First-principles data

## reaction Mo((CH3)3CN)2Cl2* + Al(CH3)3* → Mo((CH3)3CN)2Cl* + Al(CH3)3Cl* on Mo(110)
harmonic transition-state theory on r2SCAN+rVV10//rev-vdW-DF2 results
remark: the same calculation in rev-vdW-DF2 missed its lab check on barriers; only an estimate, as no saddle converged
log₁₀(k1/s⁻¹), forward step, per site with θ = 1 for each adsorbed reactant, T = 200 °C: 2.8
log₁₀(k1/s⁻¹), forward step, per site with θ = 1 for each adsorbed reactant, T = 300 °C: 5.1
log₁₀(k1/s⁻¹), forward step, per site with θ = 1 for each adsorbed reactant, T = 400 °C: 6.4

## the reaction Ru(OH)F4* + H* → RuF4* + H2O* on Ru(0001)
harmonic transition-state theory on r2SCAN+rVV10//rev-vdW-DF2 results
remark: the same calculation in rev-vdW-DF2 missed its lab check on barriers; the saddle is only one stage's, and another may be higher; DFT didn't follow the whole path
log₁₀(k1/s⁻¹), forward step, per site with θ = 1 for each adsorbed reactant, T = 200 °C: 0.1
log₁₀(k1/s⁻¹), forward step, per site with θ = 1 for each adsorbed reactant, T = 300 °C: 2.5
log₁₀(k1/s⁻¹), forward step, per site with θ = 1 for each adsorbed reactant, T = 400 °C: 4.2
300 °C reverse rate constant per site at unit coverages, log10(k/s⁻¹): 4.9